hydroxylated (001) face of anatase-phase TiO2 bearing 4.7 terminal OH groups per square nanometer, surface O atom (bonded to Ti, and to Ti of the adsorbate; 0.4 Å above the adsorbate-free surface's top heavy atom) beside the adsorbed product of the step O-H* + TiCl4 → O-TiCl3* + HCl, surface concentration Γ = 0.78 nm⁻² by r2SCAN on r2SCAN+rVV10 geometries (remark: the real surface's full reconstruction is left out; the product may have lower forms) => ground-state q_Bader(O) -1.04 e, Bader charge of O with the core hole (hole charge included) -0.69 e
(0001) face of wurtzite-structure ZnO after hydroxylation, carrying 5.6 OH bridges per nm², O atom (in C9H21O3Ti; bonded to C and Ti, and to Zn of the surface) of the adsorbed product of the step O-H* + Ti(OiPr)4 → O-Ti(OiPr)3* + iPrOH, surface concentration Γ = 0.92 nm⁻² by r2SCAN on r2SCAN+rVV10 geometries (remark: the slab has an unscreened polarization field; the product may have lower forms) => ground-state q_Bader(O) -1.21 e, Bader charge of O with the core hole (hole charge included) -0.73 e, extra electrons in the adsorbate's Bader volumes with the core hole relative to the ground state (overestimate of charge transfer) 0.22
(-111)-oriented monoclinic ZrO2 after surface hydroxylation (4.5 × 10¹⁴ OH/cm² in bridging sites), O atom (bonded to C and Si; one of 3 alike) of intact adsorbed (3-aminopropyl)triethoxysilane, surface concentration Γ = 0.75 nm⁻² by r2SCAN on r2SCAN+rVV10 geometries (remark: a bond of the surface opens) => ground-state q_Bader(O) -1.39 e, Bader charge of O with the core hole (hole charge included) -0.79 e, extra electrons in the adsorbate's Bader volumes with the core hole relative to the ground state (overestimate of charge transfer) 0.08, difference between the highest and lowest initial-state O 1s shifts of like atoms 0.21 eV
bare bixbyite In2O3(111), O atom (bonded to C, and to In of the surface; accepting an H bond from O) of intact adsorbed acetylacetone (enol), coverage 0.56 per nm² by r2SCAN on r2SCAN+rVV10 geometries (remark: at best metastable, as a reacted form is lower) => ground-state q_Bader(O) -1.25 e, Bader charge of O with the core hole (hole charge included) -0.74 e, extra electrons in the adsorbate's Bader volumes with the core hole relative to the ground state (overestimate of charge transfer) 0.25